amorphous SiO2 with 4.1 Si-CH3 per nm², O atom (in a molecule with no bond to the surface; bonded to C and Si; one of 4 alike) of intact adsorbed Si(OEt)4, coverage 0.69 per nm²
functional: r²SCAN+rVV10
remark: one small patch, and a learned potential made the glass
r(O-C): 1.43 Å
r(O-Si): 1.62 Å
height relative to the topmost heavy atom of the surface before adsorption: -0.2 Å